The point defect Cr$_{\mathrm{i}}$ in GeAsSe (Pnna) was studied in DD-RSH-CAM (remark: this charge state isn't settled), where its distance from the Cr atom to its nearest neighbour, Se (charge +2) equals 2.61 Å, its distance from the Cr atom to its nearest neighbour, Se (charge +1) equals 2.56 Å, its distance from the Cr atom to its nearest neighbour, Se (charge 0) equals 2.58 Å and its distance from the Cr atom to its nearest neighbour, Se (charge -2) equals 2.51 Å.

CaF$_{2}$ (Fm$\bar{3}$m) (fluorite structure, (111)[11$\bar{2}$] shear, other stress components relaxed) was studied in r²SCAN, where its shear modulus (at small strain) equals 50 GPa.

The reaction SiH3CH3(g) → SiH2CH3* + H* (dissociative adsorption) at the two atoms of one dimer (bare Si and bare Si) on bare Si(001)-(2×1) surface, biaxial strain −3.0% (slab model with a 2.22 nm² lateral cell) was studied in transition-state theory on r2SCAN+rVV10 (remark: this method missed its lab check on barriers), where its log10 of the rate of crossing the barrier in s⁻¹ (from the gas at 1 Torr, per free site, 400 °C) equals 3.4, its log10 of the rate of crossing the barrier in s⁻¹ (from the gas at 1 Torr, per free site, 600 °C) equals 3.1, its log10 of the rate of crossing the barrier in s⁻¹ (from the gas at 1 Torr, per free site, 800 °C) equals 3.0, its log10 of the rate of crossing the barrier in s⁻¹ (from the gas at 1 Torr, per free site, 1000 °C) equals 2.9, its log10 of the rate constant of crossing the barrier in s⁻¹ (from the adsorbed state, 400 °C) equals 10.0 and its log10 of the rate constant of crossing the barrier in s⁻¹ (from the adsorbed state, 600 °C) equals 10.5.

the reaction Ta(CH3NCH2)(N(CH3)2)4* → Ta(N(CH3)2)4* + CH3NCH2* on Al-terminated Al3Ta(110) was studied in RPBE//rev-vdW-DF2 (remark: this method puts whole depositions too far uphill), where its reaction energy (each species adsorbed separately) equals -0.16 eV.

Within r2SCAN ΔSCF on r2SCAN+rVV10 geometries, a C atom (bonded to H and 2 C) of intact adsorbed acetylacetone (enol) on amorphous HfO$_{2}$ bearing 6.7 OH groups per square nanometer (surface coverage 0.84 nm⁻²) (remark: its lab check passed, but had no case like this; one small patch, and a learned potential made the glass) is found to have a core-level C 1s binding energy (from the vacuum level of the adsorbate-free surface, calibrated to one measured line) of 289.67 eV.

Within rev-vdW-DF2, the surface reaction SiHCl$_{3}$_ads → SiHCl$_{2}$_ads + Cl_ads on single-crystal Co(0001) (remark: it probably has a faster way to split; the saddle is mainly another motion than the bond's breaking; a reactant or product has no intact minimum; further bonds break past the saddle) is found to have a Si-Cl distance in the transition state (breaking bond) of 2.10 Å, a magnitude of the transition state's imaginary frequency (rigid slab) of 155 cm-1, a net Bader charge on the adsorbate in the transition state of -0.21 e and a zero-point correction to the forward barrier of -0.02 eV.

SiCl4 adsorbed on 4H-SiC(0001), with one OH on each top Si atom (coverage 1.02 per nm², intact) was studied in r2SCAN+rVV10 (remark: an idealized termination), where its net Bader charge on the adsorbate equals 0.02 e and its vacuum level shift on adsorption equals -0.04 eV.

Sr-substituted polar orthorhombic HfO$_{2}$ with Sr on 6.25% of cation sites and 3.12% of the O sites vacant to compensate it (film orientation (001), biaxial strain -2%, alloy model: one Hf$_{30}$Sr$_{2}$O$_{62}$ SQS, domain state: single, tensor axes: 1 = long axis, 3 = P direction from the fluorite reference) was studied in GGA-PBEsol (remark: not checked against measurements), where its elastic constant C44 equals 89 GPa, its elastic constant C55 equals 86 GPa and its elastic constant C66 equals 119 GPa.

Within r2SCAN+rVV10, Hf$_{0.5}$Zr$_{0.5}$O$_{2}$:Sn (18.8 cat%) in the monoclinic P21/c phase (zero stress, one Hf$_{13}$Zr$_{13}$Sn$_{6}$O$_{64}$ special quasirandom structure (SQS)) (remark: not checked against measurements) is found to have a mean optical permittivity of 4.66.

Within B2GP-PLYP-D3(BJ)//ωB97X-D3(BJ), the gas-phase dissociation TeMe(SH) → TeMe + SH (remark: not checked against measurements) is found to have a bond dissociation energy at 0 K of 2.16 eV.

Within harmonic transition-state theory on rev-vdW-DF2, the surface reaction CCHCHCHCO_ads → CCHCHCHC_ads + O_ads on single-crystal Ni(111) (remark: this method missed its lab check on barriers) is found to have a log10 of the forward rate constant in s⁻¹ (200 °C) of 4.5, a log10 of the forward rate constant in s⁻¹ (300 °C) of 6.0, a log10 of the forward rate constant in s⁻¹ (400 °C) of 7.2 and a log10 of the backward rate constant in s⁻¹ (300 °C, per site at unit coverages) of 0.4.

the reaction Ti(NH)I3* + H* → Ti(NH)I2* + HI* on N/Ti-terminated TiN(100) was studied in harmonic transition-state theory on r2SCAN+rVV10//rev-vdW-DF2 (remark: the same calculation in rev-vdW-DF2 missed its lab check on barriers; only an estimate, as no saddle converged), where its log10 of the forward rate constant in s⁻¹ (200 °C, per site at unit coverages) equals -6.7, its log10 of the forward rate constant in s⁻¹ (300 °C, per site at unit coverages) equals -3.2, its log10 of the forward rate constant in s⁻¹ (400 °C, per site at unit coverages) equals -0.8 and its log10 of the backward rate constant in s⁻¹ (300 °C, per site at unit coverages) equals 12.5.

solid Ir(C6H10)(C5H5) (C6H10 has SMILES C=C(C)C(=C)C) (molecular crystal, SG P21/c, 4 f.u./primitive cell, hypothetical packing modeled on the Co analog) was studied in r2SCAN+rVV10//rev-vdW-DF2 (remark: the same calculation in rev-vdW-DF2 missed its lab check on differences between like compounds; melting and decomposition are ignored), where its log10 of the vapor pressure in Pa (25 °C) equals -0.5, its log10 of the vapor pressure in Pa (75 °C) equals 1.8, its log10 of the vapor pressure in Pa (125 °C) equals 3.5 and its sublimation temperature at a vapor pressure of 1 Torr equals 357 K.

adsorbed CF$_{3}$COOH on clean Cu$_{2}$O(111) (molecular adsorption, coverage 0.81 nm⁻²) was studied in r2SCAN+rVV10 (remark: not checked against measurements; at best metastable, as a reacted form is lower in r2SCAN+rVV10), where its adsorption energy (negative if bound) equals -0.91 eV.

Within r2SCAN-D4//ωB97X-D3(BJ), gaseous SiF2Cl (name: chlorodifluorosilyl radical) (remark: this method's mean absolute error is over its lab check's limit) is found to have an adiabatic electron affinity of 2.40 eV.

Within ωB97M-V//r2SCAN+rVV10, the reaction Zr(NH3)* + 4 F* → ZrF4(NH3)(g) at the added Zr atom (originally bonded to 6 F) on β-ZrF4(100) with one added ZrF4 unit (1.54 nm² cell) (remark: not checked against measurements) is found to have a desorption energy of the etch product of 2.56 eV.

An O atom (bonded to 2 In, 1 Ga and 1 Zn; 3.57 Å from the defect) at an O vacancy holding one H (charge -1; as H on metal; the missing O was bonded to 3 In and 1 Ga; nearest metals Zn at 1.4 Å, In at 1.8 Å, In at 2.3 Å, Ga at 3.0 Å and Ga at 3.5 Å) in low-density amorphous InGaZnO$_{4}$ (5.53 g/cm³) was studied in r²SCAN (remark: such values missed their lab check; a learned potential made the glass; metals trap two of the electrons, and in HSE06 such forms are almost never as stable as charge +1; includes a lasting rearrangement of the glass), where its quadrupole coupling C_Q of ¹⁷O equals -1.73 MHz and its field-gradient asymmetry η equals 0.71.

Within r2SCAN+rVV10//rev-vdW-DF2, MoCl$_{2}$* on Mo(110) (remark: the same calculation in rev-vdW-DF2 missed its lab check) is found to have a formation energy (against Mo(s), HCl(g) and H2(g)) of -3.09 eV.

Within r²SCAN, C11b WSi$_{2}$ with Si substituted on W sites at the (114)[1$\bar{1}$0] symmetric tilt grain boundary (Γ = 1/0.82 nm⁻² (antisite atoms)) (remark: not checked against measurements) is found to have a Rice-Wang change in the work of separation per antisite atom (negative if embrittling) (antisite atom at its most stable site on either fracture surface) of -2.10 eV, a change in the work of separation per area (antisite atom at its most stable site on either fracture surface) of -0.41 J/m² and a free-surface segregation energy from a substitutional site in bulk WSi2 (negative if bound) (antisite atom at its most stable site on either fracture surface) of -5.13 eV.

Within r²SCAN, Ge$_{\mathrm{i}}$ migration in β-Si$_{3}$N$_{4}$ (path: the lowest for long-range travel along one line, charge 0) (remark: not checked against measurements) is found to have a lowest principal value of the saddle's elastic dipole less the ground state's orientation average (positive if it expands the crystal) of -1.7 eV, a middle principal value of the saddle's elastic dipole less the ground state's orientation average (positive if it expands the crystal) of 0.2 eV and a highest principal value of the saddle's elastic dipole less the ground state's orientation average (positive if it expands the crystal) of 0.2 eV.

the Ca$_{3}$Hf$_{2}$O$_{7}$ member of the Ruddlesden-Popper homologous series ((001) film at 0% biaxial strain, space group Cmc21, the ideal Ruddlesden-Popper cell's axes a ≤ b) was studied in LDA (remark: the same calculation in PBEsol on the r2SCAN+rVV10 structure missed its lab check), where its optical permittivity along a equals 4.26, its optical permittivity along b equals 4.26 and its optical permittivity along c equals 4.17.

The reaction O-Co(C5H5)* + H2O → O-Co(OH)* + CpH (co-reactant's ligand exchange; following O-H* + CoCp2 → O-Co(C5H5)* + CpH; the grafted Co is bonded to one O and one OH of the surface) on alpha-cristobalite SiO$_{2}$ (101) surface, single silanol coverage 4.9 /nm² (slab model with a 1.63 nm² lateral cell) was studied in r2SCAN+rVV10 (remark: this method missed its lab check on barriers; a spin crossing wasn't calculated; its electronic state is in doubt; the reference surface isn't in its lowest form; the reference surface relaxed to a lower form), where its activation barrier (from the adsorbed state) equals 1.16 eV and its overall barrier (largest rise from any state to a later one, desorption included) equals 1.82 eV.

Within GGA-PBEsol, ZrO$_{2}$:Ge (Pca2₁, Ge on 6.25% of cation sites) ((111) thin film under +2% biaxial strain, one quasirandom Zr$_{30}$Ge$_{2}$O$_{64}$ supercell) (remark: not checked against measurements; the polar phase is strongly distorted) is found to have a lattice constant a of 5.329 Å, a lattice constant b of 5.064 Å and a lattice constant c of 5.076 Å.

Within transition-state theory on optB88-vdW//r2SCAN+rVV10, the reaction OH* + Hacac → acac* + H2O (Hacac = acetylacetone (enol)) on amorphous TiO$_{2}$ surface bearing 4.1 OH groups per nm² (in-plane cell area 1.46 nm², pressure of the gas 10 Pa) (remark: r2SCAN+rVV10 missed its lab check on sticking probabilities; one patch of a glass that a learned potential made; with estimated vibrations) is found to have a log10 of the net rate per site in s⁻¹, ignoring competing reactions (150 °C) of 3.4, a log10 of the net rate per site in s⁻¹, ignoring competing reactions (250 °C) of 3.2, a log10 of the net rate per site in s⁻¹, ignoring competing reactions (350 °C) of 3.0 and a log10 of the net rate per site in s⁻¹, ignoring competing reactions (450 °C) of 2.8.